Computed values

PET-OMAD-S+D3(BJ) (machine-learned potential) predicts that hafnium(IV) chloride (HfCl<sub>4</sub>) (I-42m) (at the lattice parameters of TiCl<sub>4</sub>) (remark: without LO-TO splitting) has a maximum zone-center phonon frequency (no LO-TO splitting) of 385 cm^-1.

HSE06+D3 predicts that HgSSeTe (C2/m) has a maximum phonon frequency at Γ (simulation cell) of 343.8 cm^-1.

HSE06 gives I<sub>4</sub>Na<sub>2</sub>Se (I4/mmm) an E<sub>f</sub> of -0.78 eV atom⁻¹.

PBEsol gives Hf<sub>2</sub>In<sub>3</sub>Mg<sub>6</sub>Zr (C2/m) (pressurized to 2 GPa) an electronic density of states near the Fermi level (within about 0.4 eV) of 0.438 states/eV per atom.

SOGGA11 predicts that Gd<sub>6</sub>O<sub>12</sub>Te (R-3) has a maximum atom-resolved spin moment of 6.779 μ_B.

HSE06 predicts that LaLiOS (P4/nmm) has a calculated band-gap energy of 4.20 eV.

HSE06 gives GaPPt<sub>2</sub>Zr<sub>2</sub> (I-42d) a calculated band-gap energy of 1.50 eV.

r2SCAN predicts that β-molybdenum monoboride (Cmcm) ((010) in-plane biaxial strain of -0.5%) has a lowest zone-center optical phonon frequency (negative if imaginary) of 202.9 cm^-1.

HSE06 gives Ag<sub>4</sub>LaZn<sub>2</sub> (I4/mmm) an electronic density of states near the Fermi level (within about 0.2 eV) of 0.407 states/eV per atom.

DD-RSH-CAM gives carbon (C) (Fd-3m) (uniaxial ε_[110] = -1.5%, ε<sub>⊥</sub> = 0) a calculated E<sub>g</sub>^dir of 7.406 eV. As measured, unstrained C (diamond, Fd-3m) has a smallest direct gap of 7.5 eV (approximate).

PBEsol gives AlMgZn (I4mm) a K<sub>0</sub> of 64 GPa.

PET-OMat-S (machine-learned potential) gives NaCl-type magnesium selenide an E − E(NiAs-type) of -9.28 meV atom⁻¹.